Calculated properties

[optPBE-vdW] Al2MgTe4 (P4/nbm, #125): volume = 31 Å³ per atom
[MACE-MPA-0 (machine-learned potential)] CuAuMg2 (Fm-3m, #225): volume = 17 Å³ per atom